{"formula": "Na2Ga2GeO6", "sg": "C2/m", "case": "point defect V_Na", "xc": "HSE", "remark": "further charges may be stable", "(+/0) level relative to the valence band maximum [eV]": 0.42, "donor ionization energy (+/0) [eV]": 4.73, "acceptor ionization energy (0/-) [eV]": 0.63, "(0/-) level's depth below the conduction band minimum [eV]": 4.52}
{"formula": "InSbO4", "sg": "P2_1/c", "case": "point defect V_In", "xc": "r2SCAN with HSE06 band edges", "(2-/3-) level relative to the valence band maximum [eV]": 2.02, "(2-/3-) level's depth below the conduction band minimum [eV]": 0.71}